With PET-MAD-S 1.6+D3(BJ) (machine-learned potential), we obtain for 3R-MoSeS (R3m) a cell volume per atom of 19.2 Å^3/atom.

Calculations on the (110) surface of LaSO (Cmce) (8.1 Å film) with DFT-LDA yield an electron affinity χ of 1.85 eV.